Computed values

| crystal | space group | case | functional | remark | result |
|---|---|---|---|---|---|
| pentatungsten trisilicide (W5Si3) | I4/mcm, No. 140 | off-stoichiometric, +0.2 at.% Si | r²SCAN + transition-state theory with r²SCAN vibrations | this method missed its lab check on diffusion in compounds; leaves out a mechanism that could be faster; a lower path may exist | activation energy for net-transport (non-tracer) diffusion of W in the basal plane at 300 °C 4.52 eV; common logarithm of the basal-plane net-transport diffusivity (not the tracer value) of tungsten in cm²/s at 100 °C -62.6; common logarithm of the basal-plane net-transport diffusivity (not the tracer value) of tungsten in cm²/s at 300 °C -41.3; common logarithm of the basal-plane net-transport diffusivity (not the tracer value) of tungsten in cm²/s at 400 °C -35.4; frequency factor D_0 for net tungsten transport perpendicular to the c axis (not tracer diffusion) 0.03 cm²/s; activation volume of the non-tracer, net-transport diffusivity of W within the ab plane 0.76 atomic volumes |
| Al5W | P6322 | stoichiometric crystal | PBEsol + transition-state theory with r²SCAN vibrations | the same calculation in r2SCAN missed its lab check on diffusion in compounds; a lower path may exist | E_a of W net-transport diffusivity (not tracer) at 300 °C, ∥ c 4.96 eV; base-10 logarithm of the net-transport diffusion coefficient of tungsten along [001], as distinct from its tracer value, in cm²/s at 100 °C -66.5; base-10 logarithm of the net-transport diffusion coefficient of tungsten along [001], as distinct from its tracer value, in cm²/s at 300 °C -43.1; base-10 logarithm of the net-transport diffusion coefficient of tungsten along [001], as distinct from its tracer value, in cm²/s at 400 °C -36.6 |